Calculated properties

Calculations on WGeSi [Cmmm] (+1.2% equibiaxial strain in (001)) with r2SCAN yield a density of states within about 0.2 eV of the Fermi energy of 0.164 states/eV per atom.

With PBEsol, we obtain for Mg2Pb2SeTe3 [Fmm2] (cell parameters taken from Mg2Cd2SeTe3) a density of states within about 0.2 eV of the Fermi energy of 0.082 states/eV per atom.

With SCAN, we obtain for MgY2C2 [P-6m2] (remark: doubtful) a density of states within about 0.2 eV of the Fermi energy of 0.061 states/eV per atom.

Calculations on PbSiGe2 [P3m1] (cell parameters taken from SnSiGe2) with PBE yield a density of states within about 0.2 eV of the Fermi energy of 0.139 states/eV per atom.

Calculations on ZnO [P4/nmm] with PBE+D3(BJ) (remark: doubtful) yield a density of states within about 0.2 eV of the Fermi energy of 0.050 states/eV per atom.

Calculations on NbTi2MoN4 [P4/mmm] (under 8 GPa) with r2SCAN yield a density of states within about 0.2 eV of the Fermi energy of 0.503 states/eV per atom.

Calculations on TiMoSi4 [F222] with PBEsol yield a density of states within about 0.2 eV of the Fermi energy of 0.363 states/eV per atom.

With LDA, we obtain for NbMoCo6 [P-6m2] a density of states within about 0.2 eV of the Fermi energy of 1.042 states/eV per atom and a largest local spin magnetic moment μ_spin of 0.001 Bohr magnetons.

Calculations on Mg2PtPd [Fm-3m] with PBE yield a density of states within about 0.2 eV of the Fermi energy of 0.372 states/eV per atom and a mean Fermi velocity ⟨vF⟩ of 7.667 10⁵ m/s.

Calculations on NbMoS3Se [P3m1] (under 2 GPa) with r2SCAN yield a density of states within about 0.2 eV of the Fermi energy of 0.436 states/eV per atom.

With PBEsol, we obtain for orthorhombic PtSi a density of states within about 0.2 eV of the Fermi energy of 0.223 states/eV per atom and an E − E(P213) of -202.8 meV atom⁻¹.

Calculations on fluorite-type CoSi2 [Fm-3m] (under uniaxial strain of +1.2% in the [111] direction) with PBEsol yield a density of states within about 0.2 eV of the Fermi energy of 0.339 states/eV per atom, a mean Fermi velocity ⟨vF⟩ of 7.542 10⁵ m/s, a strain energy of 1.465 meV atom⁻¹ and a uniaxial stress σ (positive in tension) of 3.046 GPa.

Calculations on TiN with LDA yield a density of states within about 0.2 eV of the Fermi energy of 0.422 states/eV per atom and a mean Fermi velocity ⟨vF⟩ of 7.052 10⁵ m/s.

With WC, we obtain for AuO2 [I41/amd] a density of states within about 0.2 eV of the Fermi energy of 0.434 states/eV per atom.

Calculations on cubic perovskite SrTaO3 [Pm-3m] with LDA (VWN) (remark: doubtful) yield a density of states within about 0.2 eV of the Fermi energy of 0.235 states/eV per atom.

Calculations on Ag3Cu2NiSn2 [Amm2] with PBEsol yield a density of states within about 0.2 eV of the Fermi energy of 0.411 states/eV per atom.